Calculated properties

r²SCAN+DMFT at 600 K with a fixed double counting run on hexagonal Li2MgTi3Sb2Te3 (P63mc), double counting: fixed, bands: r2scan, kelvin: 600 finished: magnetic-ion character at the poorer band edge in DMFT, set to 0 if gapless or if a wide band determines the gap = 0.00 %
r²SCAN+U run on orthorhombic AcCoO3 (Ibam) finished: cell volume per atom = 12.4 Å^3/atom
UppASD on a fit to orders in HSE06 run on trigonal Fe2TcO5 (P-3c1), couplings: orders-hse06, transition: Néel, kelvin: 300 finished: frequency of the highest-energy spin-wave excitations at 300 K = 48.9 THz, spectral width of the highest-frequency magnon peak at 300 K = 5.3 THz, Néel temperature used in the spin-dynamics simulation = 937 K
r2SCAN run on monoclinic Ca3Ru (C2/m) finished: largest atomic magnetic moment = 0.08 μB, saturation magnetisation μ_0M_s = 0.00 T, abs((N_↑ − N_↓)/(N_↑ + N_↓)) at EF = 0.00 %, magnetic energy difference ΔE = E_other − EFM (lowest-energy other order) = -24 meV per magnetic atom
r²SCAN+rVV10 run on orthorhombic Sc2GeS5 (Pmm2) finished: cell volume per atom = 21.4 Å^3/atom
r2SCAN run on Nb2Mo2O11 (Cm) finished: net magnetization = 0.00 μB/atom
the learned potential PET-MAD, at its own relaxed structure and not DFT's run on orthorhombic Sc3Ag4Ge4 (Immm) finished: V0 (MLIP-relaxed structure) = 18.56 Å^3/atom, ML-potential energy of formation for structures optimised with the same potential = -0.403 eV atom⁻¹, formation energy with respect to competing phases, with relaxations and energies from the same ML interatomic potential = 94 meV atom⁻¹
PBEsol run on tetragonal Ti2W8Fe5 (P42/mnm) finished: modulus of elasticity in shear = 133 GPa, elastic modulus (E) = 343 GPa
HSE06 run on rhombohedral Cd3IrO6 (R-3c) finished: calculated energy band gap = 1.72 eV
r²SCAN+rVV10 run on BiCuInSe4 (C2/m) finished: heat of formation = -0.37 eV atom⁻¹
r2SCAN run on tetragonal BaPd2Si2 (I4/mmm) finished: bulk elastic modulus = 55 GPa
r2SCAN run on tetragonal NiZrN2 (I41/amd) finished: heat of formation = -0.95 eV atom⁻¹
r²SCAN+U run on FePO4 (C2) finished: mass per unit volume = 3.42 g/cm3 [experiment: FePO4 (α, P3121): density = 3.05 g/cm³]
r2SCAN run on tetragonal CoGeS3 (P42/mnm) finished: largest atomic magnetic moment = 2.20 μB, saturation magnetisation μ_0M_s = 0.00 T, magnetic energy difference ΔE = E_other − EFM (lowest-energy other order) = -138 meV per magnetic atom
r2SCAN run on orthorhombic CuPd2F6 (Pbca) finished: heat of formation = -1.54 eV atom⁻¹
r2SCAN run on tetragonal Ti3Fe4Ge (P4/mmm) finished: mass per unit volume = 7.44 g/cm3, ΔE vs. competing phases = 125 meV atom⁻¹, energy of cohesion = 4.81 eV atom⁻¹, electronic DOS g(EF) = 0.04 per eV per atom
r²SCAN+U run on monoclinic Ca2FeRhO6 (P21/c) finished: heat of formation = -2.12 eV atom⁻¹
r2SCAN run on trigonal Na2Mg6(CO3)7 (P-3c1) finished: cell volume per atom = 9.6 Å^3/atom
r²SCAN+rVV10 run on orthorhombic GeTaSe4 (Pnnm) finished: mass per unit volume = 6.03 g/cm3, ΔE vs. competing phases = 45 meV atom⁻¹, energy of cohesion = 4.44 eV atom⁻¹, electronic DOS g(EF) = 0.20 per eV per atom
r2SCAN run on (1 3 1) monoclinic YMgZrN3 surface (C2/m) finished: ionization potential = 3.71 eV
r2SCAN run on orthorhombic Sr2HfZn (Pmma) finished: cell volume per atom = 37.0 Å^3/atom
r²SCAN+U run on monoclinic CaMnAl2O6 (C2) finished: cell volume per atom = 11.4 Å^3/atom
r²SCAN+rVV10 run on Hf2PNS (P21/m) finished: heat of formation = -1.65 eV atom⁻¹
r2SCAN run on (0 0 1) orthorhombic Ni4PdPt surface (Amm2) finished: E_surf = 1.95 J/m^2